At the HSE06 on r2SCAN geometries level, amorphous InZnO_x (In/Zn = 2/1) (undefected) (remark: such values missed their lab check; a learned potential made the glass) shows an average magnitude of the ¹⁷O quadrupole coupling constant C_Q (mean of 8 melt-quenched structures) of 2.91 MHz, a ¹⁷O NMR quadrupolar coupling C_Q (mean absolute value, minimum over 8 melt-quench models) of 2.78 MHz, an upper end of the range of mean ¹⁷O C_Q magnitudes across 8 quenched samples of 3.11 MHz, a 1σ scatter of the mean quadrupole coupling constant magnitude C_Q of ¹⁷O over 8 quenched samples of 0.11 MHz, an average absolute ⁶⁷Zn quadrupole coupling constant C_Q over 8 quenched models of 21.3 MHz and a mean size of the quadrupole coupling C_Q of ⁶⁷Zn, lowest of 8 quenched samples of 20.1 MHz.
According to HSE06 on r2SCAN geometries, amorphous In-Ga oxide (In:Ga = 1:5) (defect-free) (remark: such values missed their lab check; a learned potential made the glass) has an average magnitude of the ¹⁷O quadrupole coupling constant C_Q (mean of 8 melt-quenched structures) of 5.10 MHz, a ¹⁷O NMR quadrupolar coupling C_Q (mean absolute value, minimum over 8 melt-quench models) of 4.94 MHz, an upper end of the range of mean ¹⁷O C_Q magnitudes across 8 quenched samples of 5.42 MHz, a 1σ scatter of the mean quadrupole coupling constant magnitude C_Q of ¹⁷O over 8 quenched samples of 0.19 MHz, a mean size of the quadrupole coupling C_Q of ⁷¹Ga, mean over 8 quenched samples of 17.5 MHz and a mean size of the quadrupole coupling C_Q of ⁷¹Ga, lowest of 8 quenched samples of 16.4 MHz.
According to r2SCAN with semicore states, the 102 O atoms in amorphous InZnO_x (In/Zn = 5/1) (pristine, quenched model 3) (remark: such values missed their lab check; a learned potential made the glass) has an overall mean magnitude of the ¹⁷O NMR quadrupolar coupling C_Q of 2.85 MHz, a magnitude of the ¹⁷O quadrupole coupling constant C_Q averaged over the 27 atoms with 3 metal nearest neighbors of 4.28 MHz and a magnitude of the ¹⁷O quadrupole coupling constant C_Q averaged over the 73 atoms with 4 metal nearest neighbors of 2.33 MHz.
According to r2SCAN with semicore states, the 102 O atoms in amorphous phase of In-Ga-Zn-O with 1:4:1 cation stoichiometry (pristine, quenched model 3) (remark: such values missed their lab check; a learned potential made the glass) has an overall mean magnitude of the ¹⁷O NMR quadrupolar coupling C_Q of 4.69 MHz, a magnitude of the ¹⁷O quadrupole coupling constant C_Q averaged over the 83 atoms with 3 metal nearest neighbors of 5.05 MHz and a magnitude of the ¹⁷O quadrupole coupling constant C_Q averaged over the 19 atoms with 4 metal nearest neighbors of 3.09 MHz.
At the LAK on r2SCAN geometries level, the 96 O atoms in amorphous GaZnO_x (Ga/Zn = 2/1) (pristine, quenched model 4) (remark: such values missed their lab check; a learned potential made the glass) shows an overall mean magnitude of the ¹⁷O NMR quadrupolar coupling C_Q of 4.45 MHz, a magnitude of the ¹⁷O quadrupole coupling constant C_Q averaged over the 4 atoms with 2 metal nearest neighbors of 4.50 MHz, a magnitude of the ¹⁷O quadrupole coupling constant C_Q averaged over the 80 atoms with 3 metal nearest neighbors of 4.78 MHz and a magnitude of the ¹⁷O quadrupole coupling constant C_Q averaged over the 12 atoms with 4 metal nearest neighbors of 2.21 MHz.
According to r2SCAN with semicore states, the 81 O atoms in amorphous InZnO_x (In/Zn = 1/3) (pristine, quenched model 6) (remark: such values missed their lab check; a learned potential made the glass) has an overall mean magnitude of the ¹⁷O NMR quadrupolar coupling C_Q of 2.52 MHz, a magnitude of the ¹⁷O quadrupole coupling constant C_Q averaged over the 10 atoms with 3 metal nearest neighbors of 3.67 MHz and a magnitude of the ¹⁷O quadrupole coupling constant C_Q averaged over the 71 atoms with 4 metal nearest neighbors of 2.35 MHz.
At the LAK on r2SCAN geometries level, amorphous In2O3 (undefected) (remark: such values missed their lab check; a learned potential made the glass) shows an average magnitude of the ¹⁷O quadrupole coupling constant C_Q (mean of 7 melt-quenched structures) of 2.85 MHz, a ¹⁷O NMR quadrupolar coupling C_Q (mean absolute value, minimum over 7 melt-quench models) of 2.71 MHz, an upper end of the range of mean ¹⁷O C_Q magnitudes across 7 quenched samples of 3.07 MHz and a 1σ scatter of the mean quadrupole coupling constant magnitude C_Q of ¹⁷O over 7 quenched samples of 0.12 MHz.
According to HSE06 on r2SCAN geometries, amorphous InGaO_x (In/Ga = 2/1) (undefected) (remark: such values missed their lab check; a learned potential made the glass) has an average magnitude of the ¹⁷O quadrupole coupling constant C_Q (mean of 8 melt-quenched structures) of 3.72 MHz, a ¹⁷O NMR quadrupolar coupling C_Q (mean absolute value, minimum over 8 melt-quench models) of 3.53 MHz, an upper end of the range of mean ¹⁷O C_Q magnitudes across 8 quenched samples of 4.07 MHz, a 1σ scatter of the mean quadrupole coupling constant magnitude C_Q of ¹⁷O over 8 quenched samples of 0.21 MHz, a mean size of the quadrupole coupling C_Q of ⁷¹Ga, mean over 8 quenched samples of 18.2 MHz and a mean size of the quadrupole coupling C_Q of ⁷¹Ga, lowest of 8 quenched samples of 15.5 MHz.